| Crystal | Space group | System | Functional | Remark | Formation energy [eV] |
|---|---|---|---|---|---|
| Mg3ZrIr4 | P4/mmm | neutral Mg vacancy (site 1 of 3), 32-atom cell, from the pure elements | DFT-r2SCAN | - | 4.0 |
| orthorhombic Mo5RuIrAl | Pmm2, orthorhombic | Mo_Ru (q = 0), 32-atom supercell, elemental reference states | DFT-PBEsol | - | -0.1 |
| trigonal FrRb2Br3 | P-3m1, trigonal | Fr_Rb (q = 0), 24-atom supercell, elemental reference states | N12 | - | 0.1 |
| Zr4ZnGa | P4/mcc | neutral Zr vacancy, 24-atom cell, from the pure elements | TM | doubtful: it includes the strain energy of another functional's geometry | 3.7 |
| tetragonal Ti2Pt9In | P4/mmm, tetragonal | V_Ti (q = 0), 24-atom supercell, elemental reference states | OFR2 | doubtful: it includes the strain energy of another functional's geometry | 4.5 |
| trigonal Y2Rh3PdIn2 | P3m1, trigonal | Pd_i (q = 0), 32-atom supercell, elemental reference states | DFT-HSE06 | doubtful: it includes the strain energy of another functional's geometry | -1.1 |
| monoclinic YAuBi2 | C2/m, monoclinic | V_Au (q = 0), 32-atom supercell, elemental reference states | DFT-HSE06 | doubtful: it includes the strain energy of another functional's geometry | 0.5 |
| Sn4GeTe5 | C2/m | neutral Sn-on-Te antisite (site 1 of 3), 30-atom cell, from the pure elements | rSCAN | doubtful: it includes the strain energy of another functional's geometry | 1.3 |